Simulation summary

[DFT-r2SCAN] HfV₂P(100) (space group Cmcm, no. 63), film thickness 8.3 Å: density of states within about 0.2 eV of the Fermi energy = 0.736 states/eV per atom